Simulation summary

r²SCAN predicts that Pd<sub>6</sub>CuTe (palladium copper telluride) (space group Fm-3m) has a total magnetic moment per atom of 0.00 μB per atom. r²SCAN predicts that a (1 1 1)-oriented surface of ZrAuIn intermetallic (space group F-43m) (remark: may be polar) has a surface formation energy of 1.47 J/m^2. r²SCAN gives MoPt intermetallic (space group P4/mmm) an rms Fermi velocity of 4.59 10⁵ m/s, a plasma frequency along the a axis of 3.69 eV, an ω<sub>p</sub>,b of 3.69 eV and a ħω_p,c of 5.47 eV. r²SCAN predicts that TiNb<sub>2</sub>O<sub>6</sub> (titanium niobium oxide) (space group Pmn2<sub>1</sub>) has an E<sub>f</sub> of -2.97 eV atom⁻¹. HSE06 gives rutile SnO2 (space group P42/mnm) a birefringence at 193 nm from the HSE06 band structure of 0.180 and a 193 nm refractive index calculated with the HSE06 hybrid functional of 2.13. r²SCAN predicts that BaAg<sub>3</sub>Al<sub>5</sub> intermetallic (space group Cmcm) has a ρ of 5.27 g/cm3, a decomposition energy ΔE<sub>d</sub> (compound minus competing phases) of 14 meV atom⁻¹, a crystal binding energy relative to isolated atoms of 3.38 eV atom⁻¹ and a DOS at the Fermi level of 0.31 per eV per atom. r²SCAN+D4 predicts that antimony phosphide (space group R3m) has an E<sub>f</sub> of 0.09 eV atom⁻¹. TASK gives Al<sub>4</sub>GeS<sub>7</sub> (space group Pmn2<sub>1</sub>) a calculated TASK lowest direct band gap minus fundamental band gap of 0.03 eV.